{"compound": "Sc2InGaY2N6", "space_group": "C2", "method": "DFT (PBEsol)", "mass density [g/cm^3]": 6.035, "avg. NN distance rNN [Å]": 2.196, "unit-cell parameter a [Å]": 10.84, "length of lattice vector b [Å]": 9.693, "c lattice constant [Å]": 5.694, "β (conventional cell) [degrees]": 99.26}
{"compound": "GeS", "system": "2D sheet, fixed GeSe cell", "method": "optB88-vdW", "EA [eV]": 3.71}